r2SCAN+rVV10 with HSE06 band edges gives the BaMg2Bi2(0001)/CaBr2(110) heterojunction a valence offset (film less substrate) of 4.58 eV and a conduction offset (film less substrate) of -0.732 eV.
r2SCAN+rVV10 gives Ca4Sb2O(001) with an YNiSb(100) overlayer a work of separation of 1.60 J/m², a shortest distance across of 2.88 Å and an interface dipole of 0.995 eV.
r2SCAN with HSE06 band edges gives the La/AlSb(001) interface (remark: this method failed a lab check: a barrier's change between two contacts on one III–V crystal; this method failed a lab check: a barrier's change between two nitrides or other such compounds on Si or Ge) an electron barrier of 0.433 eV and a hole barrier of 1.14 eV.
r2SCAN+rVV10 with HSE06 band edges predicts that the Pt(100)/PrSF(001) contact, fit 2 (remark: this method failed a lab check: a barrier's change between two metals on one substrate; 4f levels left out) has an electron barrier of 0.0851 eV and a hole barrier of 1.99 eV.
r2SCAN+rVV10 gives GdNbO4(22-1) with an Au(111) overlayer, fit 3 a shortest distance across of 2.17 Å and an interface dipole of 0.359 eV.
r2SCAN+rVV10 with HSE06 band edges gives the ZrRu(111)/Bi2OS2(001) contact (remark: this method failed a lab check: a barrier's change between two metals on one substrate) a hole barrier of 0.893 eV.
r2SCAN+rVV10 with HSE06 band edges gives the cubic HfO2(111)/FeAs2(001) heterojunction a valence offset (film less substrate) of -2.94 eV and a conduction offset (film less substrate) of 1.17 eV.
r²SCAN predicts that the Lu3Y–a-HfO2 interface (remark: a learned potential made the glass; this method failed a lab check: effective work function on HfO₂) has an effective work function of 3.38 eV.
r2SCAN+rVV10 gives AlGa3N4(010) [wurtzite (11-20)] with a Cu2ZnGeS4(001) overlayer a work of separation of 1.26 J/m², a shortest distance across of 1.94 Å and an interface dipole of -0.574 eV.
r²SCAN gives the TiTl–a-SiO2 interface (remark: a learned potential made the glass) an effective work function of 3.96 eV, a work function of the parted electrode of 3.88 eV and a unrelaxed work of separation of 0.335 J/m².
r2SCAN+rVV10 predicts that 1L-CdPSe3/1L-WSTe has a binding energy of 15.2 meV/Å², a spacing of 3.76 Å and an interface dipole of 0.0290 eV.
r2SCAN+rVV10 predicts that Cmc21 HfGeTe4(010) on Pnma Sb2S3(100) has a work of separation of 0.368 J/m², a shortest distance across of 3.54 Å and an interface dipole of -0.163 eV.
r²SCAN predicts that Mo2Ni6P3 (molybdenum nickel phosphide) (space group Pmmn, no. 59) has a shear modulus of 82 GPa and a Young's modulus of 221 GPa.
r²SCAN predicts that the YGe/SiGe(110) interface has an interface energy of 0.744 J/m².
r2SCAN+rVV10 with HSE06 band edges predicts that 1L-MoSi2N4/1L-phosphorene has an electron barrier from the lower sheet into the upper of 0.238 eV.
r2SCAN+rVV10 gives hexagonal ZnS(10-10) [4H polytype] with an Ag3PS4(010) overlayer a work of separation of 0.509 J/m², a shortest distance across of 2.42 Å and an interface dipole of -0.215 eV.